| Compound | System | Method | Remark | Result |
|---|---|---|---|---|
| low-cristobalite SiO₂(101) with 4.9 single silanol groups per square nanometre | reaction O-WF5* + AlHMe2 → O-WHF4* + AlMe2F (ligand swap with a co-reactant; following O-H* + WF6 → O-WF5* + HF; the grafted W is bonded to one O of the surface), 1.63 nm² surface cell | transition-state theory on rev-vdW-DF2//r2SCAN+rVV10 | not checked against measurements; the products lie above the transition state | log10 of the rate of crossing the barrier in s⁻¹ (from the gas at 1 Torr, per free site, 200 °C) 4.2; log10 of the rate of crossing the barrier in s⁻¹ (from the gas at 1 Torr, per free site, 300 °C) 3.3; log10 of the rate of crossing the barrier in s⁻¹ (from the gas at 1 Torr, per free site, 400 °C) 2.7; log10 of the rate constant of crossing the barrier in s⁻¹ (from the adsorbed state, 100 °C) 3.6; log10 of the rate constant of crossing the barrier in s⁻¹ (from the adsorbed state, 200 °C) 5.4; log10 of the rate constant of crossing the barrier in s⁻¹ (from the adsorbed state, 300 °C) 6.6 |
| Si(111), with one H on each top Si atom | etch step (*Si)SiCl3 + HCl(g) → *SiH + SiCl4(g) (HCl breaking the last Si-Si back bond; once the site has reacted with 2 HCl), 1.15 nm² cell | transition-state theory on ωB97M-V//r2SCAN+rVV10 | r2SCAN+rVV10 missed its lab check on barriers; a higher saddle may lie on the way; other bonds change too | log10 of the rate of crossing the barrier in s⁻¹ (from the gas at 1 Torr, per free site, 25 °C) -25.8; log10 of the rate of crossing the barrier in s⁻¹ (from the gas at 1 Torr, per free site, 250 °C) -13.4; log10 of the rate of crossing the barrier in s⁻¹ (from the gas at 1 Torr, per free site, 600 °C) -6.7; log10 of the rate constant of crossing the barrier in s⁻¹ (from the adsorbed state, 25 °C) -19.7; log10 of the rate constant of crossing the barrier in s⁻¹ (from the adsorbed state, 250 °C) -6.3 |